Simulation summary

| crystal | system | functional | N-N distance (bond that the reaction breaks) [Å] | N-N Mayer bond order (bond that the reaction breaks) | Ta-N distance (shorter bond that the reaction forms) [Å] | Ta-N Mayer bond order (shorter bond that the reaction forms) | Ta-N distance (longer bond that the reaction forms) [Å] | Ta-N Mayer bond order (longer bond that the reaction forms) |
|---|---|---|---|---|---|---|---|---|
| an intermediate of the gas-phase oxidative addition TaHCp2 + N2H4 → TaH(NH2)2Cp2 | triplet, with both the old and the new bonds | ωB97X-D3(BJ) | 1.44 | 0.96 | 2.22 | 0.47 | 2.30 | 0.38 |